First-principles data

formula; case; functional; d_av(Cu–N_amine) [Å]; d_av(Cu–O_carboxyl) [Å]; average Cu–O distance to the coordinated water molecules [Å]; H-bond count with outer waters (solute as donor); number of hydrogen bonds donated to the solute by outer-shell water molecules
[Cu(C₃H₆NO₂)(H₂O)] in aqueous solution; "T-shaped, singlet, ligand bound by 1 amine N and 1 carboxyl O; ligand, in any protonation state: L-alaninate"; B3LYP-D4/C-PCM with 12 explicit outer waters; 1.950; 2.371; 1.928; 3; 4